First-principles data

[HSE06] hexagonal lanthanum scandate (P63/mmc): formation energy = -3.60 eV/atom
[r²SCAN-L] orthorhombic ScRuGa (Imma): density of states within about 0.2 eV of the Fermi level = 0.707 states/eV per atom
[WC] tetragonal indium arsenate (I41/a): volume = 11.1 Å³/atom
[PBE0+SOC] InAl7As5Bi3 (R3m), on the lattice of InAl7As5Sb3: calculated smallest direct gap = 0.630 eV
[HSE03] tetragonal Cu2FeCl4 (I-42m): hole mass (harmonic mean over directions) = 2.392 m_e, largest spin moment on one atom = 3.589 μB
[PET-OMat-S (machine-learned potential)] tetragonal Pt2NiRu5 (I4/mmm): bulk modulus = 268 GPa
[r2SCAN] tetragonal V3W5 (P4/mmm), in the unit cell of Ta3W5: density of states within about 0.2 eV of the Fermi level = 0.625 states/eV per atom
[PET-OMat-S (machine-learned potential)] rhombohedral ordered In0.8Al0.2P0.2As0.8 (R3m): shear modulus (Hill average) = 28.61 GPa, Young's modulus (Hill average) = 72.75 GPa, elastic constant C11 = 96.05 GPa, elastic constant C12 = 34.55 GPa, elastic constant C13 = 27.94 GPa, elastic constant C33 = 104.8 GPa
[r2SCAN] tetragonal CuInGa4S8 (P-42m): lowest optical phonon at the zone centre (negative if imaginary) = 63.14 cm⁻¹, mean lattice thermal conductivity at 300 K = 9.158 W/(m K), lattice thermal conductivity across the c axis at 300 K = 10.07 W/(m K), lattice thermal conductivity along the c axis at 300 K = 7.334 W/(m K), mean lattice thermal conductivity at 300 K with a single isotope of each element = 9.259 W/(m K)
[PBEsol] trigonal Ti3Ta3Al2C4 (P-3m1): elastic constant C33 = 343.8 GPa, elastic constant C44 = 152.8 GPa, Poisson's ratio (Hill average) = 0.199, longitudinal speed of sound in a polycrystal = 6.809 km/s, transverse speed of sound in a polycrystal = 4.173 km/s, elastic Debye temperature = 587.0 K
[mBEEF] tetragonal RbCl2 (I4/mmm): formation energy = -1.54 eV/atom
[LDA] monoclinic Ba2Nb2O7 (C2/m), under uniaxial strain of -1.5% in the [010] direction: volume = 19.3 Å³/atom
[r2SCAN] orthorhombic IrGe2 (Pnnm): density = 10.90 g/cm³, mean distance to the nearest neighbour = 2.493 Å, lattice constant a = 5.868 Å, lattice constant b = 6.037 Å, lattice constant c = 2.903 Å, mean distance from the Ir site to its 6 nearest neighbours = 2.500 Å
[r2SCAN] tetragonal LaAgOSe (P4/nmm), +2% strain along [001], no Poisson relaxation: calculated smallest direct gap = 1.632 eV
[r2SCAN] monoclinic PbZn4Te2Se3 (Cm): hole mass (harmonic mean over directions) = 0.840 m_e, shear modulus (Hill average) = 15.27 GPa, Young's modulus (Hill average) = 41.17 GPa, Poisson's ratio (Hill average) = 0.348, longitudinal speed of sound in a polycrystal = 3.358 km/s
[HSE06] cubic Zn3PtSn8 (Pm-3m): calculated band gap = 0.00 eV
[PBEsol] monoclinic Ag2CdGeSeTe3 (Cm), under uniaxial strain of +1% in the [100] direction: energy relative to the unstrained cell = 0.354 meV/atom, uniaxial stress, positive in tension = 0.382 GPa
[PBEsol] YNbS4 (I41/a) (remark: doubtful): hole mass (harmonic mean over directions) = 0.866 m_e
[GW (G₀W₀@r²SCAN)] orthorhombic NaBiHf2O6 (Imm2), under uniaxial strain of +1% in the [001] direction: calculated smallest direct gap = 4.810 eV
[HISS+SOC] orthorhombic tungsten trioxide (Pbcm), under uniaxial strain of +0.75% in the [100] direction: calculated band gap = 3.18 eV [experiment: unstrained WO3 (phase not stated): band gap 2.7 eV (indirect, approximate)]
[PBEsol+DMFT] fluorite-type CoSi2 (Fm-3m): largest lasting moment of a d shell in the paramagnet = 0.061 μB, largest instantaneous moment of a d shell = 1.272 μB, mass enhancement of the quasiparticles = 1.107
[r2SCAN] VPt (Pm-3m): density = 13.54 g/cm³, mean distance to the nearest neighbour = 2.696 Å, lattice constant a = 3.113 Å, mean distance from the Pt site to its 8 nearest neighbours = 2.696 Å
[SG4] monoclinic AlNb2MoW2 (C2/m): volume = 16.0 Å³/atom
[r2SCAN] trigonal CsNaZrF6 (P312): formation energy = -3.64 eV/atom